Formula & Space group & System & Functional & Result \\
\hline
monoclinic SnGe$_3$C$_2$ & Cm, #8 & pressurized to 8 GPa & r2SCAN & density of electronic states g(E) within roughly 0.2 eV on either side of the Fermi level 0.238 states/eV per atom \\
Ge3SeTe2 & P3m1 & +2.4% biaxial strain in the (0001) plane & PBEsol & strain energy 8.898 meV per atom; mean in-plane normal stress in the tension-positive convention 2.344 GPa \\